Computed values

| formula | case | functional | remark | initial-state chemical shift of the In 1s binding energy from its mean in the defect-free film [eV] | defect-induced initial-state shift in the In 1s binding energy of the same atom [eV] |
|---|---|---|---|---|---|
| a-In-Ga-O (cation ratio In:Ga = 3:1) | In atom (bonded to 5 O; 3.53 Å from the defect) at an O vacancy holding two H (charge 0; as two H on metals; the missing O was bonded to 4 In; nearest metals In at 2.2 Å, In at 2.2 Å, In at 2.2 Å, In at 2.4 Å and In at 3.7 Å) | r2SCAN | not checked against measurements; a learned potential made the glass; with the core hole its sign may differ | 0.37 | -0.02 |
| In$_{2}$O$_{3}$ in the amorphous phase | In atom (bonded to 5 O; 3.99 Å from the defect) at an O vacancy (charge 0; the missing O was bonded to 4 In; nearest metals In at 2.0 Å, In at 2.2 Å, In at 2.5 Å, In at 2.5 Å and In at 3.4 Å) | r2SCAN | not checked against measurements; a learned potential made the glass; it may ionize in a larger cell; with the core hole its sign may differ | -0.18 | 0.05 |